First-principles data

crystal  symmetry  system  method  vacuum work function [eV]
tetragonal TaSiAs  #129  (1 0 0) facet, 5.2 Å thick  r2SCAN+rVV10  4.82